{"formula": "LaYCo2O6", "sg": "R32", "xc": "GGA-PBE", "remark": "doubtful: it includes the strain energy of another functional's geometry", "energy relative to the composition-weighted average of LaCoO3 and YCoO3 in their R-3c forms [meV atom⁻¹]": 12.99}